Calculated properties

optB88-vdW//rev-vdW-DF2 gives NH2/Ir(211) (periodic surface cell of 1.09 square nanometres) (remark: the surface itself rearranges; at best metastable in rev-vdW-DF2) an adsorbate formation energy averaged over the layer, 17.4 nm⁻², with chemical potentials set by NH3(g) and H2(g) of 0.37 eV. ωB97X-D3(BJ) predicts that gaseous CHF2Cl⁻ (doublet, in loosely held pieces, anion of: chlorodifluoromethane) has a carbon–hydrogen distance of 1.107 Å, a minimum interatomic separation between C and F of 1.345 Å and a carbon–chlorine distance of 3.364 Å. PBEsol ΔSCF on r2SCAN+rVV10 geometries gives an Al atom (bonded to 3 C, and to O of the surface) of intact adsorbed AlEt3 on hydroxylated monoclinic HfO2(-111), with 2.3 terminal OH and 2.3 bridging OH per nm² (coverage 0.76 per nm²) (remark: not checked against measurements; a bond of the surface opens) a ΔE_B(Al 2p3/2) vs. gas-phase Al(C2H5)3 (Al bonded to 3 C) of -1.64 eV. ωB97M-V/SMD//B3LYP-D4 gives SiF3–CH3 + HF (aqueous Si–C cleavage, low-k organosilicate cluster model) (explicit solvation by 6 further H2O, 1 mol dm⁻³ etchant, by an associative mechanism) (remark: this method missed its lab check) an in vacuo electronic energy contribution to the free energy of activation at 25 °C of 177.2 kJ/mol, a continuum solvation contribution to the Gibbs energy of activation at 25 °C of -102.4 kJ/mol, a zero-point vibrational energy (ZPVE) contribution to the Gibbs energy of activation at 25 °C of 6.7 kJ/mol, a thermal enthalpy correction to ΔG‡ (excluding ZPE) at 25 °C of -2.8 kJ/mol and an entropic contribution (−TΔS‡) to the Gibbs free energy of activation at 25 °C of 61.4 kJ/mol. ωB97X-D3(BJ) predicts that gaseous InH3(NH3) (name: amminetrihydridoindium) has a distance from central In to ligand H of 1.733 Å, an indium–nitrogen distance of 2.385 Å, a H–In–H angle of 119 ° and a θ(H–In–N) of 96 °. GGA-PBEsol gives the exchange of a host Zr atom with a neighboring Zr vacancy in Zr4Al3 in No. 191 (2.58 Å hop from the Zr 2e site to a symmetry-equivalent site, Δr = (0, 0, 0.48) in fractional coordinates) (remark: not checked against measurements; not relaxed in its magnetic state) an activation barrier for the jump of 0.11 eV. r2SCAN+rVV10 gives Sn-site Be in alpha-SnO a shortest Be–O bond length, q = 0 of 1.60 Å and an off-center displacement of Be (charge state 0) of 1.09 Å. HSEsol gives Zn-site Li in InGaZnO4 in No. 10 (cation-ordered phase, lowest-total-energy configuration at each defect charge) (remark: not checked against measurements) a relaxation volume of the defect with charge +1, electron chemical potential at the VBM of 2.1 Å3 and a relaxation volume in charge state +1 with the Fermi level at the conduction band minimum of 5.8 Å3.